Simulation summary

r2SCAN+rVV10 gives the reaction H(g) + Cl* → HCl(g) (abstraction by a radical) at a surface Si atom that is rebonded to a step on Cl-covered Si(001)-2×1 with rebonded SB steps (4.73 nm² cell) a d(H–Cl) at the TS (bond formed) of 1.68 Å, a R(Si-Cl) in the transition-state geometry, bond broken of 2.21 Å and a lower bound on the TS imaginary frequency of 667 1/cm.